## NbMo (Fd-3m, no. 227), same cell size and shape as VMo
r²SCAN-L results
calculated VBM–CBM gap: 0.00 eV